First-principles data

Q: What does r2SCAN give for a neutral Ru-site vacancy (site 1 of 3) in Ru5 Si1 Ti4 [P4/mmm] (40 atoms/cell)?
A: The electronic density of states near the Fermi level (within about 0.4 eV) is 0.296 states/eV per atom.

Q: What does PBEsol give for the (110) surface plane of Mg1 Sc1 Y2 [P4mm] (14.9 Å thick layer)?
A: The electron work function is 3.22 eV.

Task: estimate the HSE06 result for the (100) surface of MgNiP [P4/nmm] (5.6 Å film).
Answer: electronic density of states near the Fermi level (within about 0.2 eV) 0.330 states/eV per atom

Q: What does PBEsol give for Ge1 Ni1 Rh2 [Fm-3m]?
A: The compression modulus is 240 GPa.

Task: estimate the HISS result for Mo incorporated on the Hf sublattice (next to 6 C) in C1 Hf1 N1 Zr1 [P3m1] (substitution level 1/8).
Answer: electronic density of states near the Fermi level (within about 0.4 eV) 0.237 states/eV per atom

Q: What does vdW-DF-cx give for a neutral Si-on-Ge antisite defect (site 1 of 2) in Ge1 Si7 [R3m] (48 atoms/cell)?
A: The theoretical maximum bandgap in the neighbourhood of the Fermi energy is 0.515 eV and the theoretical energy of the lowest unoccupied state relative to the highest occupied state is 0.515 eV.

Q: What does PBE0 give for Cd substituting for Ir in NaBaIrH6 [F-43m] (1 in 4)?
A: The theoretical maximum bandgap in the neighbourhood of the Fermi energy is 2.517 eV, the theoretical energy of the lowest unoccupied state relative to the highest occupied state is 0.000 eV, the net spin magnetisation per cell is 1 μB and the maximum local spin moment is 0.107 μB.

Q: What does HSE06 give for the (100) surface plane of Li3 Nb1 O4 [I4/mmm] (6.1 Å thick layer)?
A: The E_surf is 0.68 J/m².

Task: estimate the rVV10 result for Bi incorporated on the Ta sublattice in S8 Ta1 Zr3 [R-3m] (substitution level 1/4).
Answer: electronic density of states near the Fermi level (within about 0.4 eV) 0.275 states/eV per atom

Q: What does HSE06 give for a neutral Ga-on-Sc antisite defect in Ga1 Ni4 Sc1 [Cmmm] (36 atoms/cell)?
A: The electronic density of states near the Fermi level (within about 0.4 eV) is 0.413 states/eV per atom.

Q: What does vdW-DF2 give for the (11-20) surface plane of La2 Pt1 Se1 [P63/mmc] (8.2 Å thick layer)?
A: The electron work function is 3.46 eV.

Q: What does WC give for Al5 Ca2 Sn1 Sr3 [P-6m2]?
A: The electronic density of states near the Fermi level (within about 0.4 eV) is 0.452 states/eV per atom.

Task: estimate the r2SCAN result for F6 Ga1 Ni1 Tl1 [P312].
Answer: conduction-band effective mass 3.91 m_e

Q: What does PBEsol give for the (010) surface plane of Cd1 Cl3 F1 Rb2 [Immm] (12.9 Å thick layer)?
A: The IP is 6.18 eV.

Q: What does optB88-vdW give for the (110) surface plane of Al1 Cu1 Pt1 Ti1 [F-43m] (6.5 Å thick layer)?
A: The electron work function is 4.60 eV.

Q: What does r2SCAN give for Co1 Fe14 Pt1 [Pm-3m]?
A: The electronic density of states near the Fermi level (within about 0.4 eV) is 0.589 states/eV per atom, the spin polarization around the Fermi energy is -54.41 % and the maximum local spin moment is 2.887 μB.